Calculated properties

r2SCAN+D3(BJ) run on ordered TiMoS₂.₅Te₁.₅ (#156), +1.5% uniaxial strain along [1-100] finished: density of states within about 0.4 eV of the Fermi level = 0.393 states/eV per atom, energy relative to the unstrained cell = 1.193 meV/atom, uniaxial stress, positive in tension = 1.440 GPa
HSE06 run on SrPdAuSiGe (C2) finished: density of states within about 0.4 eV of the Fermi level = 0.353 states/eV per atom, highest zone-centre vibration of the computed cell = 297.1 cm⁻¹, energy of mixing from SrPdAuSi2 and SrPdAuGe2 in the I-4m2 structure = -0.478 meV/atom